## FeRh$_2$Ta (space group #123), using the TaRuRh$_2$ cell parameters
DFT-PBEsol results
frequency of the lowest Γ-point optical mode (negative values denote imaginary frequencies): 122.4 cm⁻¹

## Ba2ScAsS2O4 (space group I4/mmm)
vdW-DF2 results
enthalpy of formation: -2.18 eV per atom

## AuCuIn$_2$Te$_4$ (space group #82)
BEEF-vdW results
remark: without LO-TO splitting
maximum zone-center phonon frequency (no LO-TO splitting): 156 cm⁻¹

## RuRhP (space group F-43m)
HSE12 results
computed bandgap energy: 0.00 eV

## L10 IrTa
LAK results
mean density of states in a window of roughly ±0.2 eV centred on E$_F$: 0.720 states/eV per atom
Fermi velocity averaged over the Fermi surface: 6.310 10⁵ m/s

## double perovskite Ba$_2$NbO$_6$Sc
DFT-r2SCAN results
frequency of the lowest Γ-point optical mode (negative values denote imaginary frequencies): 104.0 cm⁻¹
lattice thermal conductivity at 300 K, averaged over x, y and z: 6.925 W/m·K
Tr(κ$_L$)/3 at 300 K with zero isotopic mass variance: 6.944 W/m·K

## Hf$_2$Mo (space group #63), -1% uniaxial deformation along [010]
PBEsol+DMFT results
largest long-lived d-shell local moment in the paramagnetic state: 0.162 μB
largest instantaneous d-electron local moment: 1.720 μB
quasi-particle mass in units of the bare band mass: 1.060

## NaSr2AcTe2Se2 (space group P2/m), +2% uniaxial strain along [010]
DFT-r2SCAN results
a-axis lattice constant: 7.929 angstrom
cell parameter along the b axis: 4.646 angstrom
unit-cell parameter c: 7.971 angstrom
density: 5.087 g/cm3
mean NN distance: 3.196 angstrom
d$_{min}$(Se–first shell): 3.190 angstrom

## CuInTi$_2$ (space group #123)
HISS results
remark: doubtful
magnetic moment per atom: 0.49 Bohr magnetons per atom

## ordered Ge$_{0.25}$Si$_{0.75}$ (space group #12)
r2SCAN+rVV10 results
enthalpy of formation: 0.01 eV per atom

## Hf3In2Al (space group P4/mmm)
DFT-HSE06 results
mean density of states in a window of roughly ±0.2 eV centred on E$_F$: 0.525 states/eV per atom

## Cd$_6$O$_8$Ti (space group #225)
SevenNet-0 (machine-learned potential) results
enthalpy of formation: -1.44 eV per atom